DFT results

amorphous InGaZnO4 of low density (5.24 g/cm³), O atom (bonded to 2 Ga and 1 Zn; 3.11 Å from the defect) at an O vacancy holding one H (charge -1; as H on metal; the missing O was bonded to 1 Ga and 2 Zn; nearest metals Zn at 1.3 Å, Zn at 1.6 Å, Ga at 1.7 Å, In at 3.1 Å and Zn at 3.5 Å) / r²SCAN (remark: such values missed their lab check; a learned potential made the glass; metals trap two of the electrons, and in HSE06 such forms are almost never as stable as charge +1) / ¹⁷O quadrupolar coupling constant C_Q: 3.67 MHz / electric-field-gradient (EFG) asymmetry η: 0.43